Within r²SCAN, Ca3Mg2In (P4/mmm) is found to have a V/N of 30.1 Å³/atom.